Within HSE06 on r2SCAN geometries, a Ga atom (with a share of the trapped electrons; neighbours O at 1.85, 1.93 and 1.98 Å; nearest metal Ga at 2.41 Å; 4.66 Å from the defect) at interstitial H (charge -1; as a hydroxyl; nearest metals Ga at 2.4 Å, Zn at 2.5 Å, Zn at 2.5 Å, In at 2.5 Å and Zn at 2.6 Å) in amorphous indium gallium zinc oxide with an atomic ratio of In:Ga:Zn = 2:1:3 (remark: such values missed their lab check; a learned potential made the glass; it may ionize in a larger cell; metals trap two of the electrons, and in HSE06 such forms are almost never as stable as charge +1; includes a lasting rearrangement of the glass) is found to have a quadrupole coupling C_Q of ⁷¹Ga of -34.5 MHz and a field-gradient asymmetry η of 0.34. the gas-phase dissociative electron attachment e⁻ + 1-C6H12 → CH3CH2CHCH2CHCH2 + H⁻ (parent molecule: 1-hexene) was studied in ωB97M-V//ωB97X-D3(BJ) (remark: not checked against measurements), where its thermochemical threshold energy at 0 K equals 3.44 eV.